## VGaAl2 (space group I-4m2)
r2SCAN results
reflectance (450 nm): 55 %
reflectance (550 nm): 53 %
reflectance (633 nm): 52 %
reflectance (650 nm): 52 %

## TiSnSe2 (space group #194)
r2SCAN results
plasma frequency: 4.04 eV
rms Fermi velocity: 5.92 ×10⁵ m/s
resistivity times mean free path: 22.3 ×10⁻¹⁶ Ω m²
lowest plasma frequency: 2.06 eV
highest plasma frequency: 4.72 eV
resistivity times mean free path along best axis: 16.7 ×10⁻¹⁶ Ω m²